Computed values

r2SCAN meta-GGA run on O-vacancy defect near the interface between HfO2 and GaN(0001), N-face (000-1) GaN/a-HfO2 interface 2, site 3.9 Å into the HfO2, bonded to 4 Hf, EF = E_VBM of GaN, μ from O2 molecules (remark: one site in one model; not checked against measurements) finished: E_f (q = +1) = 4.29 eV, E_f (q = 0) = 6.45 eV
r2SCAN+rVV10//rev-vdW-DF2 run on CH2CH2OH on Me-amd-precovered Ru(0001) (3.1 Me-amd/nm²), 1.59 nm² cell, Me-amd: N,N'-dimethylacetamidinate (remark: the same calculation in rev-vdW-DF2 missed its lab check on clean surfaces) finished: energy of formation from CH4(g), H2O(g) and H2(g) = 2.25 eV
optB88-vdW//rev-vdW-DF2 run on SiH3SiH2SiH2 adsorbed on Ni-terminated δ-Ni2Si(100) (axes b < a < c) precovered with 22.9 Ni per nm², 1.05 nm² surface supercell (remark: the same calculation in rev-vdW-DF2 missed its lab check on clean surfaces) finished: energy of formation from SiH4(g) and H2(g) = -2.61 eV
optB88-vdW//rev-vdW-DF2 run on cyclo[C(CH2CH3)(O)CHCCHCH](ads) on Ir(100) (remark: the same calculation in rev-vdW-DF2 missed its lab check) finished: energy of formation from CH4(g), H2O(g) and H2(g) = 5.93 eV
rev-vdW-DF2 run on CH2(ads) on PhEt/Mo(110) (PhEt coverage 1.7 nm⁻²), 1.75 nm² cell, PhEt: ethylbenzene (remark: this method missed its lab check on clean surfaces; the search may have missed a lower arrangement of the layer) finished: energy of formation from CH4(g) and H2(g) = 0.23 eV
r2SCAN meta-GGA run on near-interface carbon interstitial in SiO2/Si(001) model 2, 1.3 Å into the Si from interface 1, bonded to 3 Si at charge +1, bonded to 3 Si at charge -2, Fermi level at the VBM of Si, against graphite (remark: one site in one model; not checked against measurements) finished: E_f (q = 0) = 2.08 eV, E_f (q = -1) = 3.14 eV
HISS run on a Ge vacancy near the interface of SiO2 on Si0.5Ge0.5(001) strained to Si, 3.7 Å into the Si0.5Ge0.5 from interface 1, at a site bonded to 1 Ge + 3 Si, Fermi level at the VBM of Si0.5Ge0.5, against Ge (remark: one site in one model; not checked against measurements) finished: E_f (q = 0) = 2.58 eV, E_f (q = -1) = 3.36 eV, E_f (q = -2) = 4.41 eV
HSE06 hybrid DFT run on extra In atom at an interstitial site near the amorphous HfO2/amorphous InGaZn4O7 interface, 6.0 Å into the amorphous HfO2 from interface 1, bonded to 6 O at charge +3, bonded to 1 Hf + 3 O at charge +1, Fermi level at the VBM of amorphous InGaZn4O7, against tetragonal In (remark: one site in one model; not converged with the cell's size; a hybrid's energy for a metal is a doubtful reference; not checked against measurements) finished: E_f (q = +2) = -3.69 eV
RPBE//rev-vdW-DF2 run on CH3C(C)(CH2)NH2/Pt(111) (remark: the same calculation in rev-vdW-DF2 missed its lab check) finished: energy of formation from CH4(g), NH3(g) and H2(g) = 5.21 eV
r2SCAN+rVV10//rev-vdW-DF2 run on SiH2Cl adsorbed on Br-precovered (7.9 nm⁻²) Si-terminated TaSi2(10-12), 1.53 nm² surface supercell (remark: the same calculation in rev-vdW-DF2 missed its lab check on clean surfaces; the surface itself rearranges; the layer rearranges into a higher form than its reference, and a lower one may exist; an adsorbed state may be short-lived; the layer has a lower arrangement that the search missed; may include a further rebuilding of the surface) finished: energy of formation from SiH4(g), HCl(g) and H2(g) = -0.63 eV, adsorption energy penalty vs. the clean surface (positive = weaker binding) = 1.23 eV
RPBE//rev-vdW-DF2 run on adsorbed SiH3SiH2SiH2 on tetragonal WSi2(112) (Si termination, 12.9 O/nm² preadsorbed), 1.24 nm² surface supercell (remark: the same calculation in rev-vdW-DF2 missed its lab check on clean surfaces; the surface itself rearranges; may include a further rebuilding of the surface) finished: energy of formation from SiH4(g) and H2(g) = 0.81 eV, adsorption energy penalty vs. the clean surface (positive = weaker binding) = 1.04 eV
r2SCAN+rVV10//rev-vdW-DF2 run on CH3C(O)2CHC(CH3)O/Rh(100) (remark: the same calculation in rev-vdW-DF2 missed its lab check) finished: energy of formation from CH4(g), H2O(g) and H2(g) = 4.76 eV
RPBE//rev-vdW-DF2 run on CH3NC(CH3)NCH adsorbate on NiAl(100), Al-terminated (remark: the same calculation in rev-vdW-DF2 missed its lab check) finished: energy of formation from CH4(g), NH3(g) and H2(g) = 4.72 eV
r2SCAN meta-GGA run on H interstitial in amorphous In-Sb-O (In:Sb = 5:1), site mean, EF set to the CBM, μ = ½E(H2) (remark: a learned potential made the glass; not checked against measurements) finished: E_f (q = +1) = -1.37 eV, formation energy of the defect with charge -1 (non-hydride configurations excluded at charge -1) = 1.77 eV
r2SCAN+rVV10//rev-vdW-DF2 run on atomic H adsorbate on the Si termination of Mo3Si(110) after preadsorption of CO to a surface density of 3.0 per nm², 1.35 nm² surface supercell (remark: the same calculation in rev-vdW-DF2 missed its lab check on clean surfaces) finished: ΔE_form, H2(g) reference = -0.16 eV, adsorption energy penalty vs. the clean surface (positive = weaker binding) = -0.02 eV
HSE06 hybrid DFT run on O vacancy near the interface in HfO2/SiO2/Si(001), 0.1 Å into the amorphous SiO2 from interface 3, the second interface of SiO2 with HfO2, at a site bonded to 3 Hf, Fermi level at the VBM of Si, against O2 molecules (remark: one site in one model; not checked against measurements) finished: E_f (q = +1) = 5.62 eV, E_f (q = 0) = 5.98 eV
HSE06 hybrid DFT run on oxygen vacancy near the a-Al2O3/β-Ga2O3(-201) interface, 1.4 Å into the amorphous Al2O3 from interface 1, at a site bonded to 3 Al, Fermi level at the VBM of β-Ga2O3, against O2 molecules (remark: one site in one model; a lower structure may be missing; not checked against measurements) finished: E_f (q = +2) = -0.78 eV
r2SCAN+rVV10//rev-vdW-DF2 run on atomic Pt adsorbate on Si-terminated PtSi(011), indexed with b < a < c, with a preadsorbed Si density of 15.8 per nm², 1.58 nm² surface supercell (remark: the same calculation in rev-vdW-DF2 missed its lab check on clean surfaces; the surface itself rearranges; the search may have missed a lower arrangement of the layer) finished: E_form relative to bulk Pt = -1.02 eV, adsorption energy penalty vs. the clean surface (positive = weaker binding) = -1.53 eV
HISS run on In vacancy near the heterointerface of In0.5Ga0.5As grown pseudomorphically on InP(001), 0.8 Å into the InP from interface 1, at a site bonded to 2 As + 2 P, Fermi level at the VBM of In0.5Ga0.5As, against tetragonal In (remark: one site in one model; a broken-symmetry spin state; a hybrid's energy for a metal is a doubtful reference; not checked against measurements) finished: E_f (q = -1) = 4.90 eV
DD-PBE0 run on interstitial O2 molecule in amorphous In-Ga-Zn oxide (In:Ga:Zn = 2:1:3), at a site beside a void where it rests at charge 0 as a triplet O2 molecule, O–Zn bonds of 2.28 Å and 2.19 Å, Fermi level at the conduction band minimum, against O2 gas (remark: a learned potential made the glass; not checked against measurements, and a related check on crystals missed; without dispersion; one site in one model) finished: E_f (q = -1) = 0.07 eV, E_f (q = -2) = -0.77 eV
optB86b-vdW on r2SCAN geometries run on AlOs (Pm-3m), neutral missing Al atom, element-rich limits at μi = μi(pure element) or where a vacancy formation energy reaches zero, other compounds neglected (remark: not checked against measurements; the vacancy reconstructs) finished: formation energy under Os-rich conditions = 2.25 eV, formation energy under Al-rich conditions = 2.98 eV
rev-vdW-DF2 run on adsorbed CoCl on CoAl(110) (mixed Al/Co termination, H precoverage 6.6 nm⁻²), 0.91 nm² surface supercell (remark: this method missed its lab check on clean surfaces) finished: formation energy with Co(s), HCl(g) and H2(g) as reference states = -0.42 eV
RPBE//rev-vdW-DF2 run on H adatom on Al-terminated RuAl(100) at an H precoverage of 11.2 nm⁻², 1.61 nm² surface supercell (remark: the same calculation in rev-vdW-DF2 missed its lab check on clean surfaces) finished: ΔE_form, H2(g) reference = -0.11 eV
rev-vdW-DF2 run on Hf(MeCp)2(NH2) adsorbed on Hf/N-terminated HfN(100) (remark: this method missed its lab check) finished: reaction energy to form it from solid hafnium and gaseous CH4, NH3 and H2 = 8.36 eV